First-principles data

| compound | symmetry | system | method | minimum optical phonon frequency ω_min at the Γ point (imaginary modes negative) [cm-1] |
|---|---|---|---|---|
| Pb2MgSnTe4 | P4mm | on the lattice of Pb2CdSnTe4 | DFT (PBEsol) | 12.39 |